DFT results

## Pb2CdO2Cl2 (C2/m)
r²SCAN+rVV10 results
formation energy: -1.43 eV per atom

## Li2CeP2 (P-3m1)
DFT (r2SCAN) results
formation energy: -1.15 eV per atom

## natisite-type Li2VSiO5
DFT (r2SCAN) results
formation energy: -2.73 eV per atom

## Sn3GeO8 (Immm)
rev-vdW-DF2 results
formation energy: -1.75 eV per atom